Q: What does DFT (r2SCAN) give for SrPdZn [Pnma]?
A: The mean Bader charge (Sr) is 1.32 e, the mean Bader charge (Pd) is -1.18 e and the mean Bader charge (Zn) is -0.15 e.

Q: What does DFT (r2SCAN) give for Ti2Co3Si [P63/mmc]?
A: The resistivity times mean free path along worst axis is 14.8 ×10⁻¹⁶ Ω m² and the spin polarisation of current is -7 %.

Q: What does r2SCAN+rVV10 give for Sr3Ca5Te8 [R-3m]?
A: The hole mass (in the ab plane) is 0.62 m_e and the hole mass (along c) is 0.61 m_e.

Task: estimate the r2SCAN+U result for KNi(SeO4)2 [P-1].
Answer: formation energy -1.03 eV/atom